Computed values

Within DD-PBE0 on HSE06 geometries, B_{C}–Ge_{Si} in 4H-carborundum (4H polytype, charge +1, spin 1, on the hexagonal site of Si and the quasi-cubic site of C, about C1 symmetry, nucleus: Si with 3 C at 1.87 to 1.88 Å and 1 B at 2.00 Å, 2.0 Å from the atom with the most spin) (remark: the ground state is unsure; the isotropic part lacks core polarization) is found to have a Si-29 contact hyperfine constant of 2.64 MHz and an axial component b of the ²⁹Si hyperfine tensor (A∥ = a + 2b) of -7.69 MHz.